* pristine RuAl(110), surface Al atom (bonded to 6 Ru and 3 Al, and to O of the adsorbate; level with the adsorbate-free surface's top heavy atom) beside reacted HCOOH (split into CHO2 (on Al and Ru) and H (on Ru)), surface concentration Γ = 1.00 nm⁻²: r2SCAN+rVV10 (remark: other products may be lower) minimum Al–Ru bond length 2.52 Å, maximum Al–Ru bond length 2.74 Å, length of the shortest aluminum–aluminum bond 2.91 Å, longest Al–Al bond length 3.01 Å, interatomic distance of the Al-O bond (substrate to adsorbate) 1.90 Å